Computed values

DFT-LDA gives tetragonal ordered ScTe₀.₅Se₀.₅ in P4/mmm a cell volume per atom of 21 A^3/atom.
PET-OMAD-S (machine-learned potential) predicts that ZrTi2PdSi4 in Pm (+1.6% biaxial strain in the (010) plane) has a cell volume per atom of 15 A^3/atom.